{"formula": "PdNiRh4Zr2", "sg": "Cmmm", "xc": "PET-OMat-S (machine-learned potential)", "shear modulus (VRH average) [GPa]": 89.64, "Young's modulus (Voigt–Reuss–Hill average) [GPa]": 233.3, "ν_VRH": 0.301, "polycrystalline longitudinal elastic wave velocity vl [km/s]": 5.521, "transverse wave speed cT in a polycrystalline solid [km/s]": 2.945, "elastic-constant Debye temperature TD [K]": 395.0}
{"formula": "InPtRuMg", "sg": "P4/mmm", "xc": "SevenNet-0 (machine-learned potential)", "remark": "doubtful: it relaxed to a cell whose proportions differ from the given one's by over 8%", "shear modulus (VRH average) [GPa]": 32.71, "Young's modulus (Voigt–Reuss–Hill average) [GPa]": 90.80, "elastic stiffness constant C11 [GPa]": 178.3, "elastic stiffness constant C12 [GPa]": 88.42, "elastic stiffness constant C13 [GPa]": 132.0, "elastic stiffness constant C33 [GPa]": 167.7}
{"formula": "Ca4SbS2Cl", "sg": "I4/mmm", "case": "in the Ca4AsS2Cl lattice", "xc": "PET-OMAD-S (machine-learned potential)", "shear modulus (VRH average) [GPa]": 33.38, "Young's modulus (Voigt–Reuss–Hill average) [GPa]": 85.19, "elastic stiffness constant C11 [GPa]": 154.7, "elastic stiffness constant C12 [GPa]": 24.65, "elastic stiffness constant C13 [GPa]": 22.85, "elastic stiffness constant C33 [GPa]": 123.9}
{"formula": "CrAgLiO4", "sg": "I-4", "xc": "MACE-MPA-0 (machine-learned potential)", "shear modulus (VRH average) [GPa]": 8.84, "Young's modulus (Voigt–Reuss–Hill average) [GPa]": 24.27, "elastic stiffness constant C11 [GPa]": 38.95, "elastic stiffness constant C12 [GPa]": 24.34, "elastic stiffness constant C13 [GPa]": 30.01, "elastic stiffness constant C33 [GPa]": 45.40}
{"formula": "IrZnBr6", "sg": "R-3", "xc": "SevenNet-l3i5 (machine-learned potential)", "shear modulus (VRH average) [GPa]": 11.36, "Young's modulus (Voigt–Reuss–Hill average) [GPa]": 29.72, "elastic stiffness constant C11 [GPa]": 37.83, "elastic stiffness constant C12 [GPa]": 15.12, "elastic stiffness constant C13 [GPa]": 19.89, "elastic stiffness constant C33 [GPa]": 51.67}
{"formula": "Mn4Ca4P4CN3", "sg": "I4mm", "xc": "SevenNet-l3i5 (machine-learned potential)", "shear modulus (VRH average) [GPa]": 50.22, "Young's modulus (Voigt–Reuss–Hill average) [GPa]": 128.0, "elastic stiffness constant C11 [GPa]": 167.5, "elastic stiffness constant C12 [GPa]": 37.95, "elastic stiffness constant C13 [GPa]": 60.42, "elastic stiffness constant C33 [GPa]": 207.7}
{"formula": "SnTeSe4", "sg": "C2/m", "xc": "PET-MAD-S 1.6+D3(BJ) (machine-learned potential)", "shear modulus (VRH average) [GPa]": 18.91, "Young's modulus (Voigt–Reuss–Hill average) [GPa]": 47.08, "ν_VRH": 0.245}
{"formula": "EuCu4P3", "sg": "P4/mmm", "xc": "SevenNet-0 (machine-learned potential)", "shear modulus (VRH average) [GPa]": 29.35, "Young's modulus (Voigt–Reuss–Hill average) [GPa]": 78.86, "elastic stiffness constant C11 [GPa]": 140.3, "elastic stiffness constant C12 [GPa]": 49.65, "elastic stiffness constant C13 [GPa]": 69.26, "elastic stiffness constant C33 [GPa]": 100.8}